crystal	system	theory	highest spin population of a single coordinated CO from Hirshfeld analysis	Hirshfeld spin population of the py ligand
gaseous W(CO)5(py)⁺	doublet, cation of: pentacarbonyl(pyridine)tungsten	ωB97X-D3(BJ)	0.14	0.05